DFT results

Crystal	Symmetry	observed	Method	ΔHf [eV atom⁻¹]
KIn(TeO3)2	Pnma, No. 62	-	PBEsol	-1.4
MnP-type NiSi	Pnma	formation enthalpy = -89.6 kJ/mol (298 K)	revPBE	-0.5
KY(TeO3)2	Pnma, No. 62	-	HSEsol	-2.0
LuNiC2	Amm2, No. 38	-	r²SCAN	-0.4
wurtzite beryllium oxide	P63mc, No. 186	formation enthalpy = -609.4 kJ/mol (298 K)	r²SCAN	-3.0
Re2P	Pnma, No. 62	-	revPBE	-0.3
pseudo-hollandite TlCr5Se8	-	-	PBEsol	-0.5
rutile chromium dioxide	-	formation enthalpy = -598 kJ/mol (298 K)	r²SCAN+D4	-2.3
orthorhombic beryllium silicon nitride	Pna21, No. 33	-	B3LYP	-1.3
baddeleyite-type hafnia	-	formation enthalpy = -1113 kJ/mol (monoclinic, 298 K)	vdW-DF2	-3.8
CeS	Fm-3m	formation enthalpy = -459.4 kJ/mol (298 K)	PBEsol	-2.1
δ-yttrium dihydride	Fm-3m, No. 225	formation enthalpy = -228 kJ/mol	HSE06	-0.8
Tl2TeI6	P21/c, No. 14	-	MS2	-0.3
monoclinic gallium telluride	-	formation enthalpy = -78 kJ/mol (298 K, calorimetry)	HSE06, corrected for spin-orbit coupling	-0.5
C14 LaOs2	-	-	r²SCANh	0.0
BaGd2CuO5	Pnma	-	HSEsol	-2.8
L12 LaPd3	Pm-3m	-	PBE	-0.8
LaCuOS	P4/nmm	-	r²SCAN	-2.3
cubic ruthenium diselenide	-	formation enthalpy = -175.3 kJ/mol (298.15 K, weighted average of second- and third-law evaluations, selenium vapour pressure)	r²SCAN+D3	-0.6
ferberite (iron tungstate)	P2/c, No. 13	formation enthalpy = -1155 kJ/mol (298 K)	PET-OMATPES (a learned potential that was trained on r²SCAN), at its own relaxed structure and not DFT's	-2.0
Pd2ZrSn	Fm-3m	-	PET-OMATPES (a learned potential that was trained on r²SCAN), at its own relaxed structure and not DFT's	-0.8
Pb4Ga4GeS12	P-421c, No. 114	-	PBE0	-0.7
rocksalt vanadium nitride	-	formation enthalpy = -218 kJ/mol (face centred cubic)	LAK	-1.1
B6P	R-3m	formation enthalpy = -129.7 kJ/mol, or -0.19204 eV/atom (298 K, from white phosphorus; uncertainty up to 25 kcal/mol; assumed Debye temperature used, vapour equilibrium)	B3LYP	-0.3